Simulation summary

At the r2SCAN level, Y9ZnGa2 (space group Cmmm) shows a mass density of 4.899 g cm⁻³, a mean distance to the closest neighbouring atom of 3.187 angstrom, a unit cell dimension a of 5.025 angstrom, a length of lattice vector b of 15.08 angstrom, a c-axis lattice parameter of 8.993 angstrom and a mean separation ⟨d⟩ between zinc and its 8 closest neighbors of 3.091 angstrom.

According to PBEsol, a neutral phosphorus-on-copper antisite (PCu) (next to 12 Cu) in copper phosphide Cu$_7$P (space group Fm-3m, cubic) (in the phosphorus-rich limit, using a cell of 32 atoms) has a defect formation enthalpy ΔH$_f$ of -0.42 eV.

At the HSE06 level, a neutral vacant tantalum site (VTa) in intermetallic HfTaAl$_4$ (space group F-43m, cubic) (24-atom cell, chemical potentials of the pure elements) (remark: doubtful: it includes the strain energy of another functional's geometry) shows a defect formation enthalpy ΔH$_f$ of 2.78 eV.

At the MACE-MPA-0 (machine-learned potential) level, a neutral tin self-interstitial (Sn$_{i}$) in TiSnSe$_2$Te$_2$ (space group P2/m, monoclinic) (24-atom cell, chemical potentials of the pure elements) (remark: doubtful: it includes the strain energy of another functional's geometry) shows a defect formation enthalpy ΔH$_f$ of 0.22 eV.

According to HSE06, the iridium rhodium sulfide IrRh$_5$S$_8$ (space group I-4m2, tetragonal) has a calculated energy of the lowest unoccupied state relative to the highest occupied state of 0.000 eV.

According to r2SCAN, a (0001) thin film of intermetallic Au$_2$In$_3$ (t ≈ 13 Å, outermost In atoms replaced with Sn) has an electronic DOS in a window of about ±0.2 eV centered on the Fermi energy of 0.474 states/eV per atom.

At the HSE06 level, intermetallic Mg$_3$Cu$_8$In (space group Cm, monoclinic) shows an electronic DOS in a window of about ±0.4 eV centered on the Fermi energy of 0.329 states/eV per atom.

At the HSE06 level, a neutral O interstitial in CsPb2F5 (space group I4/mmm) (32-atom cell) shows a largest host-atom relaxation distance of 1.511 angstrom.

According to PBEsol, the (010) surface of MnRh6Al5 (space group Cmmm) (6.3 Å film) has an E$_{surf}$ of 2.22 J m⁻².

At the PBEsol level, the (010) surface plane of intermetallic W$_2$CoNi (space group C2/m, monoclinic) (thickness t = 4.2 Å) (remark: doubtful) shows a magnetization M of 0.12 Bohr magnetons per atom.

According to HSE06, the (110) surface plane of lithium orthoantimonate (space group P2/c, monoclinic) (thickness t = 7.6 Å) has a calculated smallest direct gap of 3.196 eV.

According to PBEsol, Y6AsBi5 (space group C2/m) has a cell volume per atom of 29.1 A^3/atom.

According to r2SCAN, a (10-10) thin film of manganese germanide Mn$_2$Ge (t ≈ 14 Å, outermost Mn atoms replaced with Ni) has an electronic DOS in a window of about ±0.2 eV centered on the Fermi energy of 0.559 states/eV per atom, a spin polarisation near the Fermi level of -24.52 % and a max. atomic spin moment m$_s$ of 3.726 μB.

According to r2SCAN, the (10-10) surface plane of Pb$_6$STe$_5$ (space group P-3m1, trigonal) (thickness t = 7.8 Å) has an ionization energy of 4.88 eV.

At the LDA level, Cd substituting for Hg in MgHgTe2 (space group Pmn21) (1 in 8) (remark: doubtful: it includes the strain energy of another functional's geometry) shows a ΔE$_{sub}$ of -0.47 eV.

At the r2SCAN level, Ag substituting for Au (7-fold site) in Au3Sn2Sb2 (space group C2/m) (1 in 12) shows an electronic DOS in a window of about ±0.4 eV centered on the Fermi energy of 0.405 states/eV per atom.